Task: estimate the DFT (r2SCAN) result for LaPdP (space group P63/mmc).
Answer: volume 21.1 Å3/atom

Q: What does PBEsol+DMFT give for a titanium-on-copper substitution (TiCu) in chalcopyrite CuBS2 (Ti doping level: 25%)?
A: The maximum dynamically screened moment of a d shell in the paramagnetic state is 2.563 Bohr magnetons and the instantaneous d-shell moment (maximum over sites) is 2.742 Bohr magnetons.

Task: estimate the r²SCAN+rVV10 result for a sheet of PtS2 (space group Pbca) (1 layer).
Answer: ionization potential (IP) 5.87 eV

Task: estimate the SevenNet-l3i5 (machine-learned potential) result for Sc2Ni6Si (space group C2/m).
Answer: shear modulus (VRH average) 46.76 GPa, Young's modulus (Voigt–Reuss–Hill average) 127.4 GPa, isotropic Poisson ratio (VRH) 0.362, longitudinal wave velocity of the polycrystalline aggregate 5.720 km s⁻¹, polycrystalline transverse sound velocity 2.661 km s⁻¹ and elastic Debye temperature θ_D 378.1 K